Calculated properties

compound	theory	result
P-doped CdTe (10^17.2 cm⁻³) grown at 1000 °C with an anion share of 0.25	our DFT code (r2SCAN)	log10 of the hole concentration in cm⁻³ 17.83; acceptor ionisation energy 0.0498 eV; thermodynamic supersaturation -1.10 eV
Na-doped SnS (10^20.2 cm⁻³) grown at 500 °C with an anion share of 0.9	VASP (PBEsol with hybrid band edges)	log10 of the hole concentration in cm⁻³ 20.20; acceptor ionisation energy 0.00140 eV; log10 of the compensating charge concentration in cm⁻³ 16.11; log₁₀ solid solubility (cm⁻³) 20.20; thermodynamic supersaturation 0.000227 eV
Se-doped CuI (10^16 cm⁻³) grown at 350 °C with an anion share of 0.69	HSE (33% exact exchange) defect energies in mass action	log10 of the hole concentration in cm⁻³ 19.93; log10 of the compensating charge concentration in cm⁻³ 14.1; log₁₀ solid solubility (cm⁻³) 16.89; thermodynamic supersaturation -0.111 eV
Be-doped GaAs (10^19.35 cm⁻³) grown at 600 °C with an anion share of 0.7	HSE (33% exact exchange) defect energies with PBEsol corrections in mass action	log10 of the hole concentration in cm⁻³ 19.35; log10 of the compensating charge concentration in cm⁻³ 15.58